Calculated properties

iron platinum palladium silicide (Fe2PtPdSi2) (space group #99), Cr_Fe defect, site fraction 1/8
functional: r2SCAN
density of states within about 0.4 eV of the Fermi level: 0.503 states/eV per atom
spin polarisation near the Fermi level: -58.75 %
net spin moment of the cell: 17.55 μB
largest spin moment on one atom: 2.538 μB

Sr-Au-Ag-Ga compound Sr2Au3AgGa4 (space group #115), V_Sr^{0} defect, 30 atoms/cell
functional: r2SCAN
density of states within about 0.4 eV of the Fermi level: 0.424 states/eV per atom

magnesium scandium copper germanide (Mg3Sc3CuGe2) (space group #157), Pb_Ge defect, site fraction 1/6
functional: r²SCAN-L
density of states within about 0.4 eV of the Fermi level: 0.482 states/eV per atom

AuCu3-type UPb3 (space group Pm-3m)
functional: r2SCAN
remark: not the ground state
density of states within about 0.4 eV of the Fermi level: 1.355 states/eV per atom
spin polarisation near the Fermi level: 58.69 %
largest spin moment on one atom: 2.748 μB
measured: ordered moment = 1.7 μB (AuCu3 type, for U, neutron diffraction or Mössbauer)

TaSi6C7 (space group R3m), N substituting for C (site 2 of 7), 4.76% N
functional: PBEsol
remark: doubtful: the average over energy may be far from the value at the Fermi level itself, and can even change the other way
density of states within about 0.4 eV of the Fermi level: 0.159 states/eV per atom

yttrium gallium silicide (Y2GaSi2) (space group #127), Sn_Ga defect, site fraction 1/6
functional: r²SCAN+rVV10
density of states within about 0.4 eV of the Fermi level: 0.349 states/eV per atom

Nb2Ru3Ni3Al4 (space group P1), neutral Nb-on-Ru antisite (site 1 of 3), 36-atom cell
functional: BEEF-vdW
density of states within about 0.4 eV of the Fermi level: 0.536 states/eV per atom

Sr-La-Au-In compound SrLaAuIn (space group #216)
functional: optB88-vdW
density of states within about 0.4 eV of the Fermi level: 0.691 states/eV per atom

Ba-Au-Sn-Bi compound Ba2Au3Sn4Bi (space group #115), Ba_i^{0} defect, 30 atoms/cell
functional: HISS
density of states within about 0.4 eV of the Fermi level: 0.314 states/eV per atom

AuGeAs2 (space group #122), V_Ge^{0} defect, 32 atoms/cell
functional: HISS
density of states within about 0.4 eV of the Fermi level: 0.402 states/eV per atom

VSn3S4Te4 (space group P3m1)
functional: r²SCAN+D3(BJ)
density of states within about 0.4 eV of the Fermi level: 0.439 states/eV per atom
spin polarisation near the Fermi level: 27.94 %
largest spin moment on one atom: 1.665 μB

G-phase MnAl12
functional: optB88-vdW
density of states within about 0.4 eV of the Fermi level: 0.303 states/eV per atom